Simulation summary

With HSE06-D3(BJ)//r²SCAN+rVV10, we obtain for the reaction O-H* + SiH2I2 → O-SiHI2* + H2 (first ligand exchange) on amorphous SiO2 with 4.1 OH per nm² (1.45 nm² cell) (remark: one patch of a glass that a learned potential made) a calculated gap of the thin slab with its surface states (before the step) of 7.32 eV, a highest occupied level of the slab (before the step, relative to vacuum) of -9.09 eV, a lowest unoccupied level of the slab (before the step, relative to vacuum) of -1.78 eV, a calculated gap of the thin slab with its surface states (at the transition state) of 4.75 eV, a calculated gap of the thin slab with its surface states (after the step, with any gaseous product gone) of 5.57 eV and a highest occupied level of the slab (after the step, with any gaseous product gone, relative to vacuum) of -7.55 eV.
With r²SCAN+rVV10, we obtain for the etch step (*N)2(*NH)SiF + H2O(g) → (*N)2SiF(OH)···*NH2 (H2O adding across the Si-N back bond (to *NH); biaxially strained by +2%) on β-phase Si$_3$N$_4$ (0001) surface functionalized with NH$_2$ at 6.0 groups/nm² and NH at 6.0 groups/nm² (in-plane cell area of 1.56 nm²) a calculated gap of the thin slab with its surface states (before the step) of 3.93 eV, a calculated gap of the thin slab with its surface states (at the transition state) of 3.97 eV and a calculated gap of the thin slab with its surface states (with the products adsorbed) of 3.82 eV.
Calculations on the etch step (*Si)Si(OH)3 + H2O(g) → *SiH + Si(OH)4(g) (H2O breaking the last Si-Si back bond; once the site has reacted with 2 H2O) on Si(111) with a single hydrogen atom chemisorbed on each first-layer silicon atom (in-plane cell area of 1.15 nm²) with r²SCAN+rVV10 (remark: its k-points omit Γ, so the gap may be too wide) yield a calculated gap of the thin slab with its surface states (before the step) of 1.50 eV.